Computed values

W6GaAl in Pm-3 (-2.4% uniaxial strain along [110]) was studied in DFT (PBEsol), where its mass density equals 16.54 g/cm^3, its mean nearest-neighbour distance equals 2.530 Å, its shortest Ga–neighbor distance in the first coordination shell equals 2.719 Å, its distance from gallium to the furthest atom in its first coordination sphere equals 2.787 Å and its mean strain normal to the load axis equals 0.724 %.
Within MACE-MPA-0+D3(BJ) (machine-learned potential), ScY2AlO6 in P-6m2, no. 187 is found to have a G_VRH of 67.76 GPa, a VRH-averaged elastic modulus E of 177.7 GPa, a single-crystal elastic constant C11 of 222.6 GPa, a single-crystal elastic constant C12 of 118.8 GPa, a single-crystal elastic constant C13 of 123.0 GPa and a single-crystal elastic constant C33 of 239.5 GPa.
Within DFT (LDA), MnFeCo2 in Imm2 is found to have a density of states within about 0.2 eV of the Fermi energy of 0.769 states/eV per atom, a mean Fermi velocity ⟨vF⟩ of 3.298 10⁵ m/s, a spin polarisation in the vicinity of the Fermi level of 1.43 % and a maximum site-projected spin moment of 2.995 μB.
HfZrGe2O8 in C2/m, no. 12 (+1.5% axial strain along [010] at fixed cross-section) was studied in HSE06@PBE, where its calculated energy gap equals 3.0 eV.
RuFe2Pd in P4/mmm (at 4 GPa) was studied in DFT (PBEsol) (remark: doubtful), where its net magnetization equals 0.0 μ_B/atom.
Within DFT (PBE), Ga8N5As3 in P3m1, no. 156 (remark: doubtful: it includes the strain energy of another functional's geometry) is found to have a formation energy of 0.2 eV/atom.
Within EAM (force field), CoPt3Ni2Cu6 in Pmm2, no. 25 (biaxial ε∥ = -2.4%, (100) plane) is found to have a cell volume per atom of 12 Å³/atom.
Within DFT (r2SCAN), Zn2Cd4SeTe5 in Pmm2, no. 25 is found to have an effective mass of electrons of 0.10 m_0.
Th2Pd in I4/mcm, no. 140 was studied in DFT (r2SCAN) (remark: without LO-TO splitting), where its highest phonon wavenumber at q = 0 (without LO–TO splitting) equals 134 1/cm.
TiPdSi2 in P4/mmm, no. 123 was studied in DFT (PBEsol) (remark: without LO-TO splitting), where its highest phonon wavenumber at q = 0 (without LO–TO splitting) equals 354 1/cm.
GeSi3O8 in C2, no. 5 (at p = 8 GPa) was studied in HSE06@PBE, where its calculated minimum direct band gap equals 6.801 eV.
ReSTe in P63mc was studied in r2SCAN+D3(BJ)-ATM+SOC, where its bulk modulus B equals 40 GPa.